r²SCAN+rVV10 gives In4Sn2Bi5 (C2/m) an interband contribution to ε2 at 3 eV of 11 and an interband contribution to ε2 at 5 eV of 3.7.
DFT-r2SCAN predicts that NiRu2Ir6 (C2/m) has an interband contribution to ε2 at 0.5 eV of 299, an interband contribution to ε2 at 0.75 eV of 171, an interband contribution to ε2 at 1 eV of 96, an interband contribution to ε2 at 1.25 eV of 66, an interband contribution to ε2 at 1.5 eV of 53 and an interband contribution to ε2 at 2 eV of 39.
DFT-r2SCAN predicts that YRu4P12 (Im-3) has an interband contribution to ε2 at 0.5 eV of 9.4, an interband contribution to ε2 at 0.75 eV of 13, an interband contribution to ε2 at 1 eV of 5.3, an interband contribution to ε2 at 1.25 eV of 4.9, an interband contribution to ε2 at 1.5 eV of 4.4 and an interband contribution to ε2 at 2 eV of 12.
r²SCAN+rVV10 predicts that Ba2Au4BiSb3 (P-4m2) has an interband contribution to ε2 at 3 eV of 13 and an interband contribution to ε2 at 5 eV of 7.8.
DFT-r2SCAN predicts that Sc4CuZnAl2 (R-3m) has an interband contribution to ε2 at 0.5 eV of 50, an interband contribution to ε2 at 0.75 eV of 10, an interband contribution to ε2 at 1 eV of 9.2, an interband contribution to ε2 at 1.25 eV of 18, an interband contribution to ε2 at 1.5 eV of 29 and an interband contribution to ε2 at 2 eV of 20.
DFT-r2SCAN predicts that La2Pd3CuGa4 (P-4m2) has an interband contribution to ε2 at 0.5 eV of 82, an interband contribution to ε2 at 0.75 eV of 48, an interband contribution to ε2 at 1 eV of 35, an interband contribution to ε2 at 1.25 eV of 26, an interband contribution to ε2 at 1.5 eV of 21 and an interband contribution to ε2 at 2 eV of 13.
DFT-r2SCAN gives Ti5NiIr4 (P4/mmm) an interband contribution to ε2 at 3 eV of 24 and an interband contribution to ε2 at 5 eV of 14.
DFT-r2SCAN gives RuRhGaSi (F-43m) an interband contribution to ε2 at 0.5 eV of 44, an interband contribution to ε2 at 0.75 eV of 24, an interband contribution to ε2 at 1 eV of 26, an interband contribution to ε2 at 1.25 eV of 24, an interband contribution to ε2 at 1.5 eV of 20 and an interband contribution to ε2 at 2 eV of 16.
DFT-r2SCAN predicts that Nb2MoSn (P42/mmc) has an interband contribution to ε2 at 3 eV of 24 and an interband contribution to ε2 at 5 eV of 9.6.
DFT-r2SCAN predicts that hcp thallium has an interband contribution to ε2 at 0.5 eV of 32, an interband contribution to ε2 at 0.75 eV of 32, an interband contribution to ε2 at 1 eV of 34, an interband contribution to ε2 at 1.25 eV of 33, an interband contribution to ε2 at 1.5 eV of 36 and an interband contribution to ε2 at 2 eV of 20.
DFT-r2SCAN gives Ti3Mo2In (P4/mmm) an interband contribution to ε2 at 3 eV of 19 and an interband contribution to ε2 at 5 eV of 12.
DFT-r2SCAN predicts that La2PdAl7 (P-4m2) has an interband contribution to ε2 at 3 eV of 15 and an interband contribution to ε2 at 5 eV of 7.5.
DFT-r2SCAN gives AcOs2Si2 (I4/mmm) an interband contribution to ε2 at 0.5 eV of 14, an interband contribution to ε2 at 0.75 eV of 26, an interband contribution to ε2 at 1 eV of 27, an interband contribution to ε2 at 1.25 eV of 17, an interband contribution to ε2 at 1.5 eV of 9.9 and an interband contribution to ε2 at 2 eV of 9.0.
DFT-r2SCAN gives rock-salt lanthanum monoxide an interband contribution to ε2 at 0.5 eV of 0.00, an interband contribution to ε2 at 0.75 eV of 0.00, an interband contribution to ε2 at 1 eV of 0.00, an interband contribution to ε2 at 1.25 eV of 0.83, an interband contribution to ε2 at 1.5 eV of 3.6 and an interband contribution to ε2 at 2 eV of 2.7.
DFT-r2SCAN predicts that MgTa4Pt5 (P4/mmm) has an interband contribution to ε2 at 3 eV of 12 and an interband contribution to ε2 at 5 eV of 10.
DFT-r2SCAN gives La2PtAuZn4 (Amm2) an interband contribution to ε2 at 3 eV of 11 and an interband contribution to ε2 at 5 eV of 6.1.